| formula | space group | case | functional | remark | result |
|---|---|---|---|---|---|
| gas-phase reaction Si(NMe2)2(OH)2 → Si(NMe2)(OH)2 + NMe2 | - | - | CCSD(T)//PBE0-D3(BJ) | not checked against measurements | BDE at 298 K 423.5 kJ/mol |
| gaseous TiCl4(SMe2) | - | name: tetrachloro(dimethyl sulfide)titanium | binary-encounter-Bethe (BEB) theory on Hartree-Fock orbitals with an ωB97M-V threshold | not checked against measurements; Hartree-Fock's electronic state may differ from DFT's | Maxwellian electron-impact ionization rate coefficient at Te = 2 eV 3.9e-16 m³/s; Maxwellian electron-impact ionization rate coefficient at Te = 3 eV 3.8e-15 m³/s; Maxwellian electron-impact ionization rate coefficient at Te = 5 eV 2.8e-14 m³/s; Maxwellian electron-impact ionization rate coefficient at Te = 10 eV 1.6e-13 m³/s |
| Hf2PdH2 | I4/mmm | r2SCAN structure | DFT (PBEsol) | - | ρλ along the a axis at constant λ 8.22 ×10⁻¹⁶ Ω m²; product of bulk resistivity and electron mean free path for current along c, with constant mean free path 8.73 ×10⁻¹⁶ Ω m²; resistivity-mean free path product ρλ in the constant-λ approximation (from the orientationally averaged conductivity) 8.38 ×10⁻¹⁶ Ω m² |
| isolated neutral K–V diatomic system | - | lowest electronic state obtained, classical binary collision, repulsive part of the potential only, potassium on vanadium at rest, incident energy in the lab frame | scalar-relativistic r2SCAN | not checked against measurements | nuclear stopping cross section per target atom at a projectile energy of 177 eV 290 eV Å²; nuclear stopping cross section per target atom at a projectile energy of 530 eV 498 eV Å²; nuclear stopping cross section per target atom at a projectile energy of 1768 eV 830 eV Å²; nuclear stopping cross section per target atom at a projectile energy of 5303 eV 1150 eV Å² |
| isolated neutral Re–Pt diatomic system | - | lowest-energy state found, with respect to the isolated atoms | scalar-relativistic LDA | not checked against measurements; lacks spin-orbit coupling, which matters here | interaction energy ΔE_int at 1.1 Å 181.9 eV; interaction energy ΔE_int at 1.2 Å 110.1 eV; interaction energy ΔE_int at 1.3 Å 65.71 eV; interaction energy ΔE_int at 1.4 Å 38.15 eV; interaction energy ΔE_int at 1.5 Å 21.05 eV; interaction energy ΔE_int at 1.6 Å 10.49 eV |
| rhombohedral LiNbO₃ | R3c, no. 161 | Cr dopant on a Li site (CrLi) | HSE06 hybrid DFT | - | shortest Cr–O bond length, q = +2 1.98 Å; Cr displacement from the ideal lattice site, charge state +2 0.22 Å; shortest Cr–O bond length, q = +1 1.97 Å; Cr displacement from the ideal lattice site, charge state +1 0.22 Å |
| 4H-SiC | - | Mn dopant on a Si site (MnSi), 4H polytype, charge 0, spin 3/2, on the hexagonal site of Si, about C3v symmetry, nucleus: Mn with 4 C at 1.96 to 2.00 Å, part of the defect and with the most spin | HSE06 hybrid DFT | transition-metal guests' couplings missed their lab check; may be spin-contaminated; the orbital term is left out, and may be large | isotropic hyperfine constant a of ⁵⁵Mn -69.6 MHz; ⁵⁵Mn anisotropic hyperfine coupling b (A∥ = a + 2b) 30.8 MHz |
| CaF2 | Fm-3m | interstitial Mo | DD-RSH-CAM | this charge state isn't settled | shortest Mo–F bond length, q = +6 1.88 Å; shortest Mo–F bond length, q = +5 1.93 Å; shortest Mo–F bond length, q = +4 2.02 Å; shortest Mo–F bond length, q = +3 2.09 Å; shortest Mo–F bond length, q = +2 2.18 Å; shortest Mo–F bond length, q = +1 2.24 Å |
| α-cristobalite SiO2(101) with 4.9 single silanols per nm² | - | surface O atom (bonded to Si, and to Al of the adsorbate; 0.4 Å below the adsorbate-free surface's top heavy atom) beside the adsorbed product of the step Al-O-H* + HfCl4 → Al-O-HfCl3* + HCl (earlier: AlMe3 monomer binds at O-H and loses Me as CH4, then H2O replaces the grafted group's Me with OH, releasing CH4 (twice)), coverage 0.61 per nm² | PBEsol ΔSCF on r2SCAN+rVV10 geometries | its lab check passed, but had no case like this; the product may have lower forms | O 1s XPS binding energy referred to the vacuum level of the surface before adsorption and calibrated to a single measured peak 536.96 eV; O 1s relative binding energy (substrate line set to zero) -0.98 eV |
| Ti(C₆H₆)₂* on Si-terminated C54-TiSi₂(111) | - | - | detailed balance with unit sticking on optB88-vdW//rev-vdW-DF2 | the same calculation in rev-vdW-DF2 missed its lab check on binding energies | log10 of the rate constant for desorption in s⁻¹ at 200 °C 6.0; log10 of the rate constant for desorption in s⁻¹ at 300 °C 7.9; log10 of the rate constant for desorption in s⁻¹ at 400 °C 9.2 |
| Ru3 cluster adsorbed on clean GaN(101̄0) | - | lowest in energy among the flat-lying isomers | r2SCAN+rVV10 | the flat form isn't level | shortest Ru-Ru distance in the cluster 2.31 Å; shortest distance to a surface N atom 2.11 Å; net Bader charge of the cluster 0.40 e; Hirshfeld-partitioned net spin moment on the supported cluster 5.9 Bohr magnetons; cluster–support adhesion energy, E_adh (gas-phase cluster fixed in the adsorbed geometry as reference, positive for binding) 5.89 eV |
| Li2MgPb | Fm-3m | - | PBEsol + Boltzmann transport with electron-phonon scattering | the same calculation in r2SCAN missed its lab check on Hall coefficients for a constant mean free path; may not be converged; the functionals disagree on the Hall coefficient's sign | 295 K ordinary Hall coeff. (low field, − for electrons, + for holes) -0.278 ×10⁻¹⁰ m³/C; phonon-limited μH(295 K) 1.6 cm²/(V s) |